Crystal  Symmetry  System  Functional  Remark  Result
amorphous ternary oxide containing indium and gallium in a mole ratio of 1 to 1  -  O atom (neighbours Ga at 1.93 Å (which has 4 O), In at 2.08 Å (5 O), In at 2.22 Å (6 O), In at 2.32 Å (6 O); 2.05 Å from the defect) at an O vacancy (charge +2; the missing O was bonded to 4 In; nearest metals In at 2.1 Å, In at 2.2 Å, In at 2.5 Å, In at 2.7 Å and Ga at 3.7 Å)  LAK with a full core hole on r2SCAN geometries  such values missed their lab check; a learned potential made the glass  O K-edge onset energy relative to that of the same atom in the defect-free cell 0.08 eV; E_centroid(with defect) − E_centroid(without defect) for the same atom's O K-edge absorption -0.13 eV
lanthanum-doped GaN, hexagonal BN-like polymorph with planarity enforced, 8.33% cation-site doping  -  lattice-matched in plane to wurtzite (0001), biaxially strained by -2%, one SQS supercell (Ga₄₄La₄N₄₈)  r2SCAN+rVV10  -  effective coordination number around Ga 3.2; average first-shell bond length of Ga 1.864 Å; effective coordination number around La 3.5; average first-shell bond length of La 2.312 Å; effective coordination number around N 3.0; average first-shell bond length of N 1.864 Å
CF₃CHCHC(CF₃)O(a) → CF₃CCHC(CF₃)O(a) + H(a) on the Al-terminated (001) face of θ-CuAl₂  -  -  harmonic transition-state theory on r2SCAN+rVV10//rev-vdW-DF2  the same calculation in rev-vdW-DF2 missed its lab check on barriers; the surface itself rearranges  300 °C reverse rate constant per site at unit coverages, log10(k/s⁻¹) 6.7
aqueous-phase [CoF(OH)(H₂O)₄]  -  octahedral quartet, three unpaired electrons  B3LYP-D4/C-PCM with 12 explicit outer waters  -  av. Co–F bond distance 2.096 Å; mean Co–O(hydroxido) bond length 2.050 Å; average Co–OH₂ bond length 2.166 Å; number of hydrogen bonds donated to outer-sphere water molecules 8; number of solute–outer water hydrogen bonds with the solute as acceptor 6
amorphous phase of InGaZnO₄ (3 K/ps quench)  -  In atom (bonded to 4 O; 3.44 Å from the defect) at an O vacancy holding two H (charge +2; as one H on metal and a hydroxyl; the missing O was bonded to 3 Ga; nearest metals Ga at 1.6 Å, Ga at 2.1 Å, Ga at 2.7 Å, Ga at 2.9 Å and In at 3.4 Å)  LAK on r2SCAN geometries  such values missed their lab check, which had only other elements; a learned potential made the glass; includes a lasting rearrangement of the glass  ¹¹⁵In NMR quadrupolar coupling parameter C_Q -160 MHz
asymmetric Σ3 (441)/(225) [11̄0] tilt boundary in diamond-cubic silicon  -  -  r²SCAN  not checked against measurements  work of separation relative to the crystal's relaxed free surfaces 2.99 J/m2; single-crystal cleavage work parallel to the boundary planes 3.45 J/m2
monoclinic HfO₂  P2₁/c  Ti interstitial  DD-RSH-CAM  a lower state may be missing; less sure for a partly filled d or f shell; a charge may not be stable; this method missed its lab check  (+1/0) CTL above the VBM 5.85 eV; (+1/0) CTL below the CBM 0.93 eV; (0/−1) CTL above the VBM 5.89 eV; (0/−1) CTL below the CBM 0.90 eV
SiH* on Rh(111)  -  1.01 nm² of surface per periodic cell  r2SCAN+rVV10//rev-vdW-DF2  the surface itself rearranges; the slab's lower magnetic state isn't used  mean reaction energy per adsorbate for forming the adlayer from SiH₄(g) and H₂(g), at 11.9 nm⁻² -1.69 eV